A neutral Ga vacancy (next to 4 Ag, 6 Ga and 2 Mg) in MgAg2Ga5 (space group Pbam) (32-atom cell) was studied in PBEsol, where its density of states within about 0.4 eV of the Fermi level equals 0.332 states/eV per atom.

Within WC, B2 VRu is found to have a density of states within about 0.4 eV of the Fermi level of 1.647 states/eV per atom.

Within PBEsol, orthorhombic Ta2Mo4B3C (space group Amm2, no. 38) is found to have a density of states within about 0.4 eV of the Fermi level of 0.518 states/eV per atom, a shear modulus (Hill average) of 147.4 GPa, a Young's modulus (Hill average) of 380.6 GPa, a highest zone-centre vibration of the computed cell of 592.9 cm⁻¹, a Poisson's ratio (Hill average) of 0.291 and a longitudinal speed of sound in a polycrystal of 6.603 km/s.

Within HSE06, a neutral V_Pt center (site 1 of 4) in tetragonal Ti2Pt9Ge (space group P4/mmm, no. 123) (periodic cell with 24 atoms) (remark: doubtful: the average over energy may be far from the value at the Fermi level itself, and can even change the other way) is found to have a density of states within about 0.4 eV of the Fermi level of 0.287 states/eV per atom.

A neutral V_Y center in cubic YAg5 (space group F-43m, no. 216) (periodic cell with 24 atoms) was studied in HISS, where its density of states within about 0.4 eV of the Fermi level equals 0.399 states/eV per atom.

Ca6Au5Cu (space group Cmmm) was studied in HSE06, where its density of states within about 0.4 eV of the Fermi level equals 0.574 states/eV per atom.

A neutral V_Co center in cubic ZrNbCo4 (space group F-43m, no. 216) (periodic cell with 24 atoms) was studied in HSE06, where its density of states within about 0.4 eV of the Fermi level equals 0.613 states/eV per atom, its spin polarisation near the Fermi level equals 19.52 %, its net spin moment of the cell equals 23.9 μB and its largest spin moment on one atom equals 2.076 μB.

A neutral Ni_i center in trigonal Hf2Ni3CuAl2 (space group P3m1, no. 156) (periodic cell with 32 atoms) was studied in r2SCAN+rVV10, where its density of states within about 0.4 eV of the Fermi level equals 0.510 states/eV per atom.

Within HSE06, a neutral Nb_Ti center (site 1 of 4) in tetragonal HfTi4NbN6 (space group P4mm, no. 99) (periodic cell with 48 atoms) is found to have a density of states within about 0.4 eV of the Fermi level of 0.320 states/eV per atom.

Within HSE06, FeBi2O6 (space group P42/mnm) is found to have a density of states within about 0.4 eV of the Fermi level of 0.148 states/eV per atom, a spin polarisation near the Fermi level of -53.20 % and a largest spin moment on one atom of 4.131 μB.

Within HSE06, a neutral Hf_Ni center in trigonal HfNi2As2 (space group P-3m1, no. 164) (periodic cell with 30 atoms) is found to have a density of states within about 0.4 eV of the Fermi level of 0.308 states/eV per atom.

Within optB88-vdW, a neutral Sn interstitial in CuSnSb (space group P3m1) (27-atom cell) is found to have a density of states within about 0.4 eV of the Fermi level of 0.447 states/eV per atom.